Simulation summary

[r2SCAN+rVV10] Rb3AlO3 (No. 12): formation energy = -2.2 eV per atom
[DFT (LDA)] BiHgS2Cl (P21/m): formation energy = -0.5 eV per atom
[DFT-r2SCAN] CaB2O4 (No. 5): formation energy = -2.9 eV per atom [experiment: CaB2O4 (Pbcn): formation enthalpy -2030.9 kJ/mol, or -3.007 eV/atom (single crystal, 298 K)]
[r2SCAN+rVV10] Mn2CoH5 (No. 107): formation energy = -0.1 eV per atom
[DFT-PBEsol] LaRh3ZnSi (No. 187): formation energy = -0.8 eV per atom
[DFT-r2SCAN] Lu3Mg3In3H2 (No. 189), spin-paired calculation: formation energy = -0.3 eV per atom
[r2SCAN+rVV10] BaIrP (No. 198): formation energy = -1.1 eV per atom
[r2SCAN+rVV10] CsNbBr6 (No. 15): formation energy = -1.3 eV per atom
[DFT-PBE] Si7Sb (No. 121): formation energy = 0.1 eV per atom
[r2SCANh] ScAlP2 (I-42d): formation energy = -0.9 eV per atom
[DFT-r2SCAN] K3BiV2O8 (No. 164): formation energy = -2.3 eV per atom
[r2SCAN+U] Ba2GdWO6 (R-3): formation energy = -3.1 eV per atom
[DFT-HSE06] K3SbS4 (I-43m): formation energy = -1.0 eV per atom
[DFT-r2SCAN] Th3Pd3Sb4 (No. 220): formation energy = -1.2 eV per atom
[DFT-r2SCAN] K4Sb3AsO12 (R-3m): formation energy = -1.7 eV per atom
[DFT-PBEsol] U3Ir4Ge4 (Immm): formation energy = -0.4 eV per atom
[DFT-PBE] Pt3Si (Pnma): formation energy = -0.5 eV per atom [experiment: Pt3Si (phase not stated): formation enthalpy -211 kJ/mol (298 K)]
[DFT-r2SCAN] KScTe2 (No. 166): formation energy = -1.5 eV per atom
[r2SCAN+rVV10] NaAu3Tl2As2 (No. 160), spin-paired calculation: formation energy = -0.2 eV per atom
[r2SCAN+U] Rb2PaWO6 (No. 139): formation energy = -2.8 eV per atom
[r2SCAN+rVV10] AlHSe (No. 19): formation energy = -0.6 eV per atom
[DFT-PBE] RuPt3 (No. 221): formation energy = 0.1 eV per atom
[DFT-r2SCAN] MnPd2Zn (P4/mmm): formation energy = -0.6 eV per atom
[r2SCAN+rVV10] wurtz-kesterite Ag2FeSiS4: formation energy = -0.5 eV per atom